- clean GaAs(001)(2×4)-β2, reaction AsH3(g) → AsH2* + H* (dissociative adsorption; AsH2 goes to the Ga atom and H to the As atom) at a threefold atom at the trench's edge and the dimer atom that it bears (bare Ga and bare As), 2.55 nm² cell: transition-state theory on r2SCAN+rVV10 (remark: this method missed its lab check on barriers) log10 r (r in s⁻¹ per free site), from the gas phase at 1 Torr and 400 °C -0.4, log10 r (r in s⁻¹ per free site), from the gas phase at 1 Torr and 550 °C 0.2, log10 r (r in s⁻¹ per free site), from the gas phase at 1 Torr and 700 °C 0.6, log₁₀ of the first-order rate constant for reaction from the adsorbed state, in s⁻¹, at 400 °C 5.0, log₁₀ of the first-order rate constant for reaction from the adsorbed state, in s⁻¹, at 550 °C 6.4, log₁₀ of the first-order rate constant for reaction from the adsorbed state, in s⁻¹, at 700 °C 7.3
- Si(111), with one F on each top Si atom, etch step (*Si)3Si• + SF4(g) → (*Si)3SiF + SF3(g) (the dangling bond taking F from SF4), 1.15 nm² cell: transition-state theory on r2SCAN+rVV10 (remark: this method missed its lab check on barriers; semilocal DFT tends to lower or remove radicals' barriers) log10 r (r in s⁻¹ per free site) from the gas phase at 1 Torr, 25 °C 4.7, log10 r (r in s⁻¹ per free site) from the gas phase at 1 Torr, 250 °C 3.6, log10 r (r in s⁻¹ per free site) from the gas phase at 1 Torr, 600 °C 3.1, log10 of the first-order rate constant in s⁻¹ for reaction of the adsorbed reactant at 25 °C 10.5, log10 of the first-order rate constant in s⁻¹ for reaction of the adsorbed reactant at 250 °C 11.5, log10 of the first-order rate constant in s⁻¹ for reaction of the adsorbed reactant at 600 °C 12.0